HSE06 on r²SCAN geometries gives a Zn atom (bonded to 5 O at 1.99 to 2.18 Å) in amorphous In-Zn-O with In:Zn = 1:2 (defect-free, quenched sample 5) (remark: such values missed their lab check; a learned potential made the glass) a C_Q(⁶⁷Zn) of 14.6 MHz.

LAK on r²SCAN geometries gives a Zn atom (bonded to 5 O; 3.97 Å from the defect) at an O vacancy holding two H (charge +2; as one H on metal and a hydroxyl; the missing O was bonded to 2 In and 2 Zn; nearest metals Zn at 1.8 Å, In at 2.4 Å, In at 2.4 Å, Zn at 2.8 Å and Zn at 3.6 Å) in amorphous In-Zn-O with In:Zn = 1:5 (remark: such values missed their lab check; a learned potential made the glass) a C_Q(⁶⁷Zn) of 6.3 MHz.

DFT (r2SCAN) predicts that a Zn atom (neighbours O at 1.87, 1.94 and 1.96 Å; nearest metal Zn at 2.85 Å; 2.32 Å from the defect) at interstitial H (charge +1; as a hydroxyl; nearest metals Zn at 2.3 Å, Zn at 2.3 Å, Ga at 2.4 Å, Zn at 2.5 Å and Ga at 3.0 Å) in amorphous Ga-Zn-O with Ga:Zn = 1:1 (remark: such values missed their lab check; a learned potential made the glass) has a C_Q(⁶⁷Zn) of 50.0 MHz and an asymmetry parameter η of the electric field gradient tensor of 0.56.

DFT (r2SCAN) gives a Zn atom (neighbours O at 1.92, 2.09 and 2.15 Å; H at 1.62 Å; nearest metal Ga at 2.85 Å; 1.62 Å from the defect) at an O vacancy holding one H (charge -1; as H on metal; the missing O was bonded to 3 In and 1 Zn; nearest metals In at 2.1 Å, Zn at 2.3 Å, In at 2.4 Å, In at 2.4 Å and In at 3.1 Å) in a-In–Ga–Zn–O with cation ratio In:Ga:Zn = 1:3:6 (remark: such values missed their lab check; a learned potential made the glass; it may ionize in a larger cell; metals trap two of the electrons, and in HSE06 such forms are almost never as stable as charge +1) a C_Q(⁶⁷Zn) of 43.5 MHz and an asymmetry parameter η of the electric field gradient tensor of 0.72.

HSE06 on r²SCAN geometries gives a Zn atom (bonded to 4 O; 3.91 Å from the defect) (the lower in coupling of 2 such) at an O vacancy holding two H (charge +2; as one H on metal and a hydroxyl; the missing O was bonded to 4 Zn; nearest metals Zn at 1.9 Å, Zn at 2.0 Å, Zn at 2.4 Å, Zn at 2.7 Å and Zn at 3.5 Å) in amorphous Ga-Zn-O with Ga:Zn = 1:5 (remark: such values missed their lab check; a learned potential made the glass) a C_Q(⁶⁷Zn) of -8.1 MHz.

DFT (r2SCAN) gives a Zn atom (bonded to 4 O at 1.96 to 2.01 Å) in amorphous In-Zn-O with In:Zn = 1:3 (defect-free, quenched sample 7) (remark: such values missed their lab check; a learned potential made the glass; the sign means little, as η is near 1) a C_Q(⁶⁷Zn) of -17.3 MHz and an asymmetry parameter η of the electric field gradient tensor of 0.96.

DFT (r2SCAN) gives a Zn atom (bonded to 4 O at 1.92 to 2.09 Å) in amorphous In-Zn-O with In:Zn = 5:1 (defect-free, quenched sample 3) (remark: such values missed their lab check; a learned potential made the glass) a C_Q(⁶⁷Zn) of 23.1 MHz and an asymmetry parameter η of the electric field gradient tensor of 0.52.

HSE06 on r²SCAN geometries predicts that a Zn atom (bonded to 4 O; 3.15 Å from the defect) at an O vacancy (charge +2; the missing O was bonded to 1 Ga and 2 Zn; nearest metals Zn at 2.3 Å, Zn at 2.6 Å, Ga at 2.9 Å, Zn at 3.1 Å and Zn at 3.1 Å) in amorphous Ga-Zn oxide (Ga:Zn = 1:2) (remark: such values missed their lab check; a learned potential made the glass) has a C_Q(⁶⁷Zn) of 22.7 MHz.

DFT (r2SCAN) gives a Zn atom (bonded to 4 O at 1.92 to 2.10 Å) in a-In–Ga–Zn–O with cation ratio In:Ga:Zn = 1:1:4 (defect-free, quenched sample 5) (remark: such values missed their lab check; a learned potential made the glass) a C_Q(⁶⁷Zn) of 23.0 MHz and an asymmetry parameter η of the electric field gradient tensor of 0.23.

DFT (r2SCAN) predicts that a Zn atom (bonded to 4 O; 2.87 Å from the defect) at an O vacancy (charge +2; the missing O was bonded to 1 Ga and 2 Zn; nearest metals Zn at 2.1 Å, Ga at 2.1 Å, Zn at 2.9 Å, In at 2.9 Å and Ga at 3.1 Å) in amorphous InGaZnO4 (cooled at 3 K/ps) (remark: such values missed their lab check; a learned potential made the glass; includes a lasting rearrangement of the glass) has a C_Q(⁶⁷Zn) of 32.5 MHz and an asymmetry parameter η of the electric field gradient tensor of 0.24.

DFT (r2SCAN) predicts that a Zn atom (bonded to 4 O; 3.95 Å from the defect) at interstitial H (charge -1; as H on metal; nearest metals Zn at 1.7 Å, Ga at 1.8 Å, In at 2.6 Å, Ga at 3.0 Å and Zn at 3.0 Å) in a-In–Ga–Zn–O with cation ratio In:Ga:Zn = 2:1:3 (remark: such values missed their lab check; a learned potential made the glass; usually not the lowest form at this charge) has a C_Q(⁶⁷Zn) of 28.4 MHz and an asymmetry parameter η of the electric field gradient tensor of 0.42.